Ga3N2P (space group P3m1), neutral Ga vacancy (next to 1 N), 24-atom cell
functional: r²SCAN
largest displacement magnitude among host-lattice atoms: 0.433 Å

KFrI2 (space group #166), (10-10) slab, 12.0 Å film
functional: HSE
calculated bandgap: 3.26 eV

V2Pd3S8, isolated sheet
functional: HISS
calculated largest gap near E_F: 3.128 eV
calculated E_LUMO − E_HOMO: 3.128 eV

AlHg2AgS4 (space group #40)
functional: GGA-PBEsol
remark: doubtful: the gap is so narrow that the bands may be inverted
m_h* (harmonic average over directions): 0.184 m_0